DFT results

tetragonal Al$_3$Nb (space group I4/mmm), D0₂₂, equal triaxial tension by r2SCAN meta-GGA → triaxial modulus 3B (three times the bulk modulus) 409 GPa